Calculated properties

Crystal, Space group, System, Theory, Remark, Solute-vacancy binding energy (positive if they attract) [eV]
RuTi, Pm-3m, "Si migration by the vacancy mechanism, on Ru's site, paired with a vacancy of Ru", PBEsol on r2SCAN geometries, not checked against measurements; a structure wasn't relaxed in its final electronic state, 0.20
AlRu, "Pm-3m, #221", "vacancy-assisted lanthanum migration, Al-site substitutional–vacancy pair, vacancy also on the Al site", optB86b-vdW on r2SCAN geometries, not checked against measurements; a structure wasn't relaxed in its final electronic state; the vacancy wasn't relaxed in its final electronic state; in the lowest pair an atom of Ru has filled the Al vacancy and left its own site empty, 0.94
RuSi, Pm-3m, "Cd migration by the vacancy mechanism, on Si's site, paired with a vacancy of Si", optB86b-vdW on r2SCAN geometries, not checked against measurements; may not be converged with the cell's size, -0.10
TiSi2, "Cmcm, #63", "vacancy-assisted ruthenium migration, substituting for Ti, with an Ti vacancy partner, cell setting a < c < b", r²SCAN, not checked against measurements, 0.11
Nb2N, "P-31m, #162", "vacancy-assisted osmium migration, Nb-site substitutional–vacancy pair, vacancy also on the Nb site", PBEsol on r2SCAN geometries, not checked against measurements, 0.52
AlSc, "Pm-3m, #221", "vacancy-assisted beryllium migration, Sc-site substitutional–vacancy pair, vacancy also on the Sc site", r²SCAN, not checked against measurements; may not be converged with the cell's size, 0.19
TaB2, "P6/mmm, #191", "vacancy-assisted bismuth migration, Ta-site substitutional–vacancy pair, vacancy also on the Ta site", optB86b-vdW on r2SCAN geometries, not checked against measurements, 0.34
WC, "P-6m2, #187", "vacancy-assisted osmium migration, W-site substitutional–vacancy pair, vacancy also on the W site", optB86b-vdW on r2SCAN geometries, not checked against measurements, 0.39
Pd2Si, "P-62m, #189", "vacancy-assisted chromium migration, Pd-site substitutional–vacancy pair, vacancy also on the Pd site", optB86b-vdW on r2SCAN geometries, not checked against measurements, 0.09
Al3Ru2, "I4/mmm, #139", "vacancy-assisted rhenium migration, Al-site substitutional–vacancy pair, vacancy also on the Al site", r²SCAN, not checked against measurements, 0.43
Al3Nb, "I4/mmm, #139", "vacancy-assisted osmium migration, Al-site substitutional–vacancy pair, vacancy also on the Al site", RPBE on r2SCAN geometries, not checked against measurements, 0.11
HfC, "Fm-3m, #225", "vacancy-assisted calcium migration, Hf-site substitutional–vacancy pair, vacancy also on the Hf site", RPBE on r2SCAN geometries, not checked against measurements, 1.52
Al2Pt, "Fm-3m, #225", "vacancy-assisted vanadium migration, Al-site substitutional–vacancy pair, vacancy also on the Al site", optB86b-vdW on r2SCAN geometries, not checked against measurements, 0.03
RhSi, Pnma, "Pd migration by the vacancy mechanism, on Rh's site, paired with a vacancy of Rh, axes b < a < c", PBEsol on r2SCAN geometries, not checked against measurements, 0.23
HfB2, "P6/mmm, #191", "vacancy-assisted yttrium migration, Hf-site substitutional–vacancy pair, vacancy also on the Hf site", RPBE on r2SCAN geometries, not checked against measurements; may not be converged with the cell's size, -0.15
TaSi2, "P6_222, #180", "vacancy-assisted scandium migration, Ta-site substitutional–vacancy pair, vacancy also on the Ta site", r²SCAN, not checked against measurements, 0.14